First-principles data

GeF₃ (Fm-3m, cubic) by HSE06 → computed smallest direct gap 5.807 eV
MgPb₂SSe₂ (Imm2, orthorhombic) by HSEsol+SOC → computed smallest direct gap 1.152 eV
cadmium gallium selenide (CdGa₂Se₄) (P-42m, tetragonal) by PBEsol → computed smallest direct gap 1.082 eV [lab value: CdGa2Se4 (thiogallate, I-4): smallest direct gap = 2.32 eV (300 K, allowed transition, optical)]
Ga₇As₄Sb₃ (R3m, rhombohedral), P = 2 GPa by HISS → computed smallest direct gap 0.688 eV
Cs₂H₂FCl₃ (Fmm2, orthorhombic) by vdW-DF3-opt2 → computed smallest direct gap 4.669 eV
rhombohedral antimony telluride, +1.2% shear, axes [11-20] and [0001] by HSE06+D3(BJ) → computed smallest direct gap 0.174 eV, total energy per atom referenced to zero strain 0.606 meV/atom, shear stress 0.562 GPa
cadmium metatantalate (CdTa₂O₆) (Imm2, orthorhombic) by N12 → computed smallest direct gap 2.742 eV
Hf2PbSiO8 (Cmm2) by DD-r2SCANH → computed smallest direct gap 3.687 eV